Formula  Space group  System  Theory  Remark  Result
amorphous Al2O3 with one added Sr atom  -  total charge +2, E_F halfway between the band edges, sample mean over cells with the metal at each cell's lowest-energy site  DD-PBE0 on r2SCAN geometries  not checked against measurements; a learned potential made the glass  solution energy referenced to the isolated Sr atom -5.30 eV
alpha-quartz SiO2  P3221  vacancy of Si, charge -3, spin 1/2, about C1 symmetry, nucleus: Si with 4 O at 1.61 to 1.64 Å, 1.61 Å from the atom with the most spin  HSE  HSE06, which gave the structure, may spread the hole too far  net spin within the atom's Voronoi cell 0.002 electrons; PAW-sphere s spin population of the atom -0.004 electrons; integrated p spin density inside the atomic PAW sphere -0.005 electrons; d-projected spin magnetization within the atom's PAW sphere 0.007 electrons
W(110) (clean surface)  -  reaction HfCpCl3 → Hf(C5H5)Cl2* + Cl* (HfCpCl3 = trichloro(cyclopentadienyl)hafnium) at a full inhibitor layer of acetic acid (bound by AcOH → C2H3O2* + ½ H2; 7.4 per nm²), less one molecule per cell,, at a gas pressure of 10 Pa, in a 1.48 nm² simulation cell  transition-state theory on optB88-vdW//r2SCAN+rVV10  not checked against measurements; a product has no bond to the surface, and might desorb; its electronic state is in doubt; the inhibitors move aside, over an unknown barrier; the product can fall back, so it assumes a further step that takes 1 s; with estimated vibrations  log10 of the net turnover frequency in s⁻¹ at 150 °C, neglecting competing reactions -30.6; log10 of the net turnover frequency in s⁻¹ at 250 °C, neglecting competing reactions -27.6; log10 of the net turnover frequency in s⁻¹ at 350 °C, neglecting competing reactions -25.5
melt-quenched amorphous InGaZnO4 (quench rate 3 K/ps)  -  Zn atom (neighbours O at 1.92, 1.93 and 2.12 Å; H at 1.63 Å; nearest metal Ga at 3.03 Å; 1.63 Å from the defect) at interstitial H (charge -1; as H on metal; nearest metals Zn at 1.6 Å, In at 1.8 Å, In at 3.4 Å, In at 3.4 Å and Zn at 3.4 Å)  HSE06 on r2SCAN geometries  such values missed their lab check; a learned potential made the glass; usually not the lowest form at this charge; includes a lasting rearrangement of the glass  ⁶⁷Zn quadrupolar coupling constant C_Q 24.6 MHz; quadrupolar asymmetry parameter η_Q 0.85
a free-standing (001) film of 6 cation layers cut from polar orthorhombic (Pca21) ZrO2  -  polar axis c, at -1.5% biaxial strain, with 1 × (OH⁻ added on the positive face and H⁺ added on the negative face) per 26 Å² cell  LDA on r2SCAN+rVV10 geometries  not checked against measurements  surface energy per unit area (mean of both faces, relative to the equally strained crystal and free H2O at 0 K) 1.3 J/m^2; energy relative to the bulk monoclinic (P21/c) phase without strain and free H2O at 0 K 375.7 meV per cation; energy of the equally strained parent crystal relative to the unstrained bulk monoclinic (P21/c) phase 34.1 meV per cation
single Rh adatom on β-Si3N4(10-10) with 4.5 NH2 and 4.5 NH per nm²  -  unreacted on the surface  GGA-PBEsol  the same calculation in r2SCAN+rVV10 missed its lab check; an atom lies within the surface  adatom binding energy E_b, free-atom reference (positive = bound) 2.96 eV
amorphous multicomponent oxide with In, Ga and Zn cations in a mole ratio of 1:1:4  -  Zn atom (bonded to 4 O; 3.84 Å from the defect) at an O vacancy (charge 0; the missing O was bonded to 1 In, 1 Ga and 1 Zn; nearest metals In at 1.9 Å, Zn at 2.0 Å, Ga at 2.0 Å, Zn at 3.2 Å and Zn at 3.3 Å)  HSE06 on r2SCAN geometries  such values missed their lab check; a learned potential made the glass; it may ionize in a larger cell  ⁶⁷Zn quadrupolar coupling constant C_Q -30.6 MHz
adsorbate-free Pt(111)  -  one impact of a neutral 14.3 eV Xe atom, projectile launched 45° from the normal, aimed to miss one top-layer platinum atom by 1.61 Å and another by 1.20 Å, 0 K substrate, taken when the projectile feels the strongest force  RPBE on r2SCAN geometries  not checked against measurements; one trajectory, not a mean  potential energy referenced to the undisturbed surface and a distant projectile 5.76 eV
gaseous CHF2CH2  -  name: 2,2-difluoroethyl radical  ωB97M-V//ωB97X-D3(BJ)  -  F 2p contribution to the orbital occupied by the extra electron in the fragmented anion 85 %; C 2p contribution to the orbital occupied by the extra electron in the fragmented anion 8 %; RMS radius of the excess-electron orbital in the fragmented anion 1.3 Å
monoclinic HfO2  P21/c  Gd substituting for Hf (GdHf), chemical potentials referenced to the elemental phases  rev-vdW-DF2 with HSE06 band edges  the guest's 4f shell is frozen; not checked against measurements  formation energy with the Fermi level at midgap 1.26 eV; equilibrium charge state for a mid-gap Fermi level -1 e
zinc-blende GeSi  -  H at an interstitial site (H_i), ordered host, defect in charge state -1  GGA-PBEsol  from a small supercell, whose images affect the defect strongly  minimum principal value of the onsite force-constant tensor Φ_ii of the hydrogen atom 1.9 eV/Å²; middle eigenvalue of the on-site force-constant matrix of H 1.9 eV/Å²; on-site IFC of H (stiffest axis) 5.9 eV/Å²
the reaction CH3C(C)C(CH3)CHO* + O* → CH3C(C)C(CH3)CO* + OH* on Ru(10-15)  -  -  optB88-vdW//rev-vdW-DF2  not checked against measurements  reaction energy at infinite separation of the adsorbed species -0.03 eV
Si(100)-(2×1), with one OH and one H on each dimer, and every OH on the same side of the row  -  band of the symmetric C-H stretch of CH2 bonded to C and N (the lower in wavenumber of 2 such; one mode per cell) at the reacting site after the step O-H* + Hf(NEtMe)4 → O-Hf(NEtMe)3* + HNEtMe, 1.2 nm² cell  GGA-PBEsol  the product may have lower forms  bond length averaged over the stretching bonds 1.115 Å
bare Mo(110) slab  -  O atom (bonded to Ru, and to 3 Mo of the surface; one of 3 alike) of intact adsorbed RuO4, adsorbed at an areal density of 0.89/nm²  r2SCAN ΔSCF on r2SCAN+rVV10 geometries  its lab check passed, but had no case like this; partly dissociated, with a bond stretched by over 18%; at best metastable, as a reacted form is lower  O 1s core-electron binding energy (CEBE) from E_F on a scale anchored to one measured line 530.86 eV
regular gallium-oxygen bond near the interface of amorphous HfO2 on amorphous InGa3Zn2O8  -  2.2 Å into the amorphous InGa3Zn2O8 from interface 1, total charge 0, reaction: Ga-O + HF → Ga-F + H-O  RPBE  one path at one site in one model; the bonds that change differ from those named; an end point may not be fully relaxed; more than one step, with one saddle converged; not checked against measurements  TS energy referenced to the separated reactants, neutral site and gas-phase HF 1.67 eV
Mg at the Σ11 (113)[1-10] symmetric tilt grain boundary in fcc Ir  -  substituting for Ir 2.3 Å from the boundary plane, one solute atom per 0.86 nm²  r²SCAN  this method missed its lab check  E_seg vs. substitutional solute in bulk Ir (E_seg < 0: segregation favored) 0.05 eV